Task: estimate the ωB97M-V/SMD//B3LYP-D4 with no outer waters result for [Ag(C₃H₄N₂)(OH)]⁰(aq) (linear, singlet, ligand bound by 1 ring N, protonated at ring N; ligand, in any protonation state: pyrazole).
Answer: Wiberg index of the bond between silver and the ligand's endocyclic nitrogen 0.28 and WBI(Ag–OH) 0.32